Calculated properties

Calculations on PdInGe (F-43m) with r2SCAN meta-GGA yield a mean Bader atomic volume of palladium of 20.1 Å3, a mean Bader atomic volume of indium of 19.2 Å3 and a mean Bader atomic volume of germanium of 20.4 Å3. With r2SCAN meta-GGA, we obtain for CsRbHgF6 (P3m1) a mean Bader atomic volume of cesium of 31.6 Å3, a mean Bader atomic volume of rubidium of 25.8 Å3, a mean Bader atomic volume of mercury of 14.1 Å3 and a mean Bader atomic volume of fluorine of 15.7 Å3. Calculations on LaPdGe2 (Immm) with r2SCAN meta-GGA yield a mean Bader atomic volume of lanthanum of 21.8 Å3, a mean Bader atomic volume of palladium of 20.3 Å3 and a mean Bader atomic volume of germanium of 20.9 Å3. With r2SCAN meta-GGA, we obtain for NaNi4P3 (P4/mmm) a mean Bader atomic volume of sodium of 7.4 Å3, a mean Bader atomic volume of nickel of 11.6 Å3 and a mean Bader atomic volume of phosphorus of 16.2 Å3. Calculations on Gd3Pt2Si4 (C2/m) with r2SCAN meta-GGA yield a mean Bader atomic volume of gadolinium of 17.3 Å3, a mean Bader atomic volume of platinum of 27.4 Å3 and a mean Bader atomic volume of silicon of 18.6 Å3. Calculations on La4AuBr5 (C2/m) with r2SCAN+rVV10 yield a mean Bader atomic volume of lanthanum of 24.5 Å3, a mean Bader atomic volume of gold of 38.4 Å3 and a mean Bader atomic volume of bromine of 38.7 Å3. With r2SCAN meta-GGA, we obtain for BaCaLaSbO6 (P-1) a mean Bader atomic volume of barium of 22.4 Å3, a mean Bader atomic volume of calcium of 13.5 Å3, a mean Bader atomic volume of lanthanum of 18.0 Å3, a mean Bader atomic volume of antimony of 9.1 Å3 and a mean Bader atomic volume of oxygen of 14.9 Å3. With r2SCAN+rVV10, we obtain for Rb2Pm2US6 (C2/m) a mean Bader atomic volume of rubidium of 28.9 Å3, a mean Bader atomic volume of promethium of 18.6 Å3, a mean Bader atomic volume of uranium of 19.7 Å3 and a mean Bader atomic volume of sulfur of 34.5 Å3. Calculations on Mg(BC4N4)2·6H2O (P-1) with r2SCAN+rVV10 yield a mean Bader atomic volume of magnesium of 4.6 Å3, a mean Bader atomic volume of boron of 1.9 Å3, a mean Bader atomic volume of carbon of 11.9 Å3, a mean Bader atomic volume of oxygen of 18.7 Å3, a mean Bader atomic volume of nitrogen of 21.8 Å3 and a mean Bader atomic volume of hydrogen of 2.0 Å3. With r2SCAN meta-GGA, we obtain for Sr2MgPt3Ge4 (P-4m2) a mean Bader atomic volume of strontium of 18.1 Å3, a mean Bader atomic volume of magnesium of 6.4 Å3, a mean Bader atomic volume of platinum of 26.1 Å3 and a mean Bader atomic volume of germanium of 20.4 Å3. Calculations on Ca3NiCu (P21/m) with r2SCAN meta-GGA yield a mean Bader atomic volume of calcium of 17.6 Å3, a mean Bader atomic volume of nickel of 29.5 Å3 and a mean Bader atomic volume of copper of 46.5 Å3. With r2SCAN+rVV10, we obtain for CsRb2H3 (P-3m1) a mean Bader atomic volume of cesium of 41.3 Å3, a mean Bader atomic volume of rubidium of 32.1 Å3 and a mean Bader atomic volume of hydrogen of 20.5 Å3. Calculations on HfFeB3 (Cmcm) with r2SCAN meta-GGA yield a mean Bader atomic volume of hafnium of 10.8 Å3, a mean Bader atomic volume of iron of 10.1 Å3 and a mean Bader atomic volume of boron of 8.6 Å3. Calculations on RbNaMgP2O7 (Pna21) with r2SCAN meta-GGA yield a mean Bader atomic volume of rubidium of 27.1 Å3, a mean Bader atomic volume of sodium of 9.1 Å3, a mean Bader atomic volume of magnesium of 5.0 Å3, a mean Bader atomic volume of phosphorus of 2.9 Å3 and a mean Bader atomic volume of oxygen of 18.0 Å3. Calculations on NiSb2F8·6H2O (P21/c) with r2SCAN+U+rVV10 yield a mean Bader atomic volume of nickel of 9.0 Å3, a mean Bader atomic volume of antimony of 18.6 Å3, a mean Bader atomic volume of oxygen of 16.1 Å3, a mean Bader atomic volume of hydrogen of 1.6 Å3 and a mean Bader atomic volume of fluorine of 14.7 Å3. With r2SCAN meta-GGA, we obtain for La4Cd3In (R-3m) a mean Bader atomic volume of lanthanum of 27.0 Å3, a mean Bader atomic volume of cadmium of 33.2 Å3 and a mean Bader atomic volume of indium of 37.2 Å3.